Simulation summary

1. amorphous InGaZnO₄ with a surface OH density of 6.9 nm⁻², surface Ga atom (bonded to 5 O; 4.4 Å below the adsorbate-free surface's top heavy atom) beside reacted H2S (split into SH (on Zn) and H (on O)), areal coverage of 0.86 per square nanometer: HSE06 ΔSCF on r²SCAN+rVV10 geometries (remark: its lab check passed, but had no case like this; one small patch, and a learned potential made the glass; the surface is metastable, as it has a lower form; its calibration, in a metal, may not carry over; other products may be lower) core-level Ga 2p3/2 binding energy (from the vacuum level of the adsorbate-free surface, calibrated to one measured line) 1121.99 eV